First-principles data

We ran PET-MAD-S 1.6+D3(BJ) (machine-learned potential) on a 2D form of 2H-WSSe (P63mc) (3 ML) and found that its cleavage energy is 0.52 J/m².